First-principles data

a-SiO2 slab with 4.1 surface OH per nm², reaction O-H* + Ru(EtCp)2 → O-Ru(EtCp)* + EtCpH (Ru(EtCp)2 = bis(ethylcyclopentadienyl)ruthenium) at a full inhibitor layer of acetic acid (bound by AcOH + OH* → C2H3O2* + H2O; 3.4 per nm²), lateral cell area 1.45 nm², under 10 Pa of gas by transition-state theory on rev-vdW-DF2//r2SCAN+rVV10 (remark: not checked against measurements; one patch of a glass that a learned potential made; the slab has a lower form; with estimated vibrations) => Arrhenius activation energy of the reaction from the adsorbed state at 250 °C 2.78 eV, log10 of the forward rate constant from the adsorbed state (s⁻¹) at 250 °C -15.8, log k_b (base 10, backward reaction, s⁻¹) at 250 °C 8.8, lg of the reactive collision probability at the surface at 250 °C -27.9
clean Ru(0001), reaction Ru(tmm)(CO)3 → Ru(tmm)(CO)2* + CO* (Ru(tmm)(CO)3 = tricarbonyl(trimethylenemethane)ruthenium) at a full inhibitor layer of iodoethane (bound by EtI → C2H4* + I* + ½ H2; 2.5 per nm²), less one molecule per cell,, lateral cell area 1.57 nm², under 10 Pa of gas by transition-state theory on optB88-vdW//r2SCAN+rVV10 (remark: not checked against measurements; from a constrained structure, not a true saddle; the inhibitors move aside, over an unknown barrier; with estimated vibrations) => Arrhenius activation energy of the reaction from the adsorbed state at 250 °C 0.36 eV, log10 of the forward rate constant from the adsorbed state (s⁻¹) at 250 °C 9.6, log k_b (base 10, backward reaction, s⁻¹) at 250 °C 11.1, base-10 logarithm of the per-site forward rate in s⁻¹ at 250 °C, assuming no reverse reaction 4.2
amorphous Al2O3 with 7.2 OH per nm², reaction Mo(CO)6 → Mo(CO)5* + CO at a full inhibitor layer of (dimethylamino)trimethylsilane (bound by SiMe3(NMe2) + H* → SiC3H9* + C2H7N; 2.7 per nm²), less one molecule per cell,, 1.11 nm² cell, gas at 10 Pa by transition-state theory on optB88-vdW//r2SCAN+rVV10 (remark: not checked against measurements; one patch of a glass that a learned potential made; the slab has a lower form; with estimated vibrations) => Arrhenius activation energy of the reaction from the adsorbed state at 250 °C 1.23 eV, log10 of the forward rate constant from the adsorbed state (s⁻¹) at 250 °C -0.4, log k_b (base 10, backward reaction, s⁻¹) at 250 °C 4.2, lg of the reactive collision probability at the surface at 250 °C -9.7
amorphous Si3N4 film surface with NH2 and NH site densities of 4.3 and 4.3 nm⁻², respectively, reaction N-H* + MoCl5 → N-MoCl4* + HCl at a full inhibitor layer of CF3COOH (bound by CF3COOH + NH2* → C2O2F3* + NH3; 3.4 per nm²), lateral cell area 1.16 nm², under 10 Pa of gas by transition-state theory on r2SCAN+rVV10 (remark: not checked against measurements; its edge-sharing tetrahedra may be unusually reactive; one patch of a glass that a learned potential made; the slab has a lower form; with estimated vibrations) => Arrhenius activation energy of the reaction from the adsorbed state at 400 °C 2.01 eV, log10 of the forward prefactor in s⁻¹ at 400 °C, with the adsorbed state as the initial state 10.7, log10 of the forward rate constant from the adsorbed state (s⁻¹) at 400 °C -4.4, log k_b (base 10, backward reaction, s⁻¹) at 400 °C -0.9, lg of the reactive collision probability at the surface at 400 °C -16.8
bare W(110), reaction [C2H6N]* + HfI4 → I* + [C2H6N]HfI3 at a full inhibitor layer of bis(dimethylamino)dimethylsilane (bound by SiMe2(NMe2)2 → SiC4H12N* + C2H6N*; 1.3 per nm²), 1.48 nm² cell, gas at 10 Pa by transition-state theory on rev-vdW-DF2//r2SCAN+rVV10 (remark: not checked against measurements; an unconfirmed saddle; with estimated vibrations) => Arrhenius activation energy of the reaction from the adsorbed state at 250 °C 0.80 eV, log10 of the forward rate constant from the adsorbed state (s⁻¹) at 250 °C 5.2, log k_b (base 10, backward reaction, s⁻¹) at 250 °C -2.4, lg of the reactive collision probability at the surface at 250 °C -8.8
a-HfO2 slab with 6.7 surface OH per nm², reaction O-H* + HfCp2Cl2 → O-Hf(C5H5)2Cl* + HCl (HfCp2Cl2 = dichlorobis(cyclopentadienyl)hafnium) at a full inhibitor layer of (dimethylamino)trimethylsilane (bound by SiMe3(NMe2) + H* → SiC3H9* + C2H7N; 2.5 per nm²), less one molecule per cell,, lateral cell area 1.19 nm², under 10 Pa of gas by transition-state theory on HSE06-D3(BJ)//r2SCAN+rVV10 (remark: not checked against measurements; from a constrained structure, not a true saddle; one patch of a glass that a learned potential made; with estimated vibrations) => Arrhenius activation energy of the reaction from the adsorbed state at 250 °C 1.47 eV, log10 of the forward rate constant from the adsorbed state (s⁻¹) at 250 °C -0.8, lg of the reactive collision probability at the surface at 250 °C -6.7
bare TiN(100), reaction [CH3O]* + Ru(PhEt)(Et-chd) → [CH3O]Ru(PhEt)* + Et-chd (Ru(PhEt)(Et-chd) = (1-ethyl-1,4-cyclohexadiene)(ethylbenzene)ruthenium) at a full inhibitor layer of trimethoxy(propyl)silane (bound by Si(nPr)(OMe)3 → SiC5H13O2* + CH3O*; 1.7 per nm²), 1.78 nm² cell, gas at 10 Pa by transition-state theory on optB88-vdW//r2SCAN+rVV10 (remark: not checked against measurements; a spectator ligand has slipped on or left its metal; from a constrained structure, not a true saddle; its electronic state is in doubt; with estimated vibrations) => Arrhenius activation energy of the reaction from the adsorbed state at 250 °C 2.38 eV, log10 of the forward rate constant from the adsorbed state (s⁻¹) at 250 °C -9.0